DFT results

r2SCAN shifted to the HSE06 gap run on SrCaB2O5 (Pbca) finished: energy at which direct absorption first reaches 1 per micrometre = 7.23 eV, calculated absorption onset relative to the band gap = 0.67 eV, energy at which direct absorption first reaches 10 per micrometre = 7.98 eV, 589 nm absorption coefficient due to k-conserving transitions = 0.00 per μm, theoretical maximum power conversion efficiency of a 0.5 μm thick solar cell from direct absorption = 0.0 %